Simulation summary

SrNiAs2 [#63] was studied in r2SCAN, where its Re εr at 633 nm wavelength equals -0.87 and its imaginary part of the relative permittivity at 633 nm equals 12.
La3Ge4 [#63] was studied in r2SCAN, where its Re εr at 633 nm wavelength equals 6.1 and its imaginary part of the relative permittivity at 633 nm equals 23.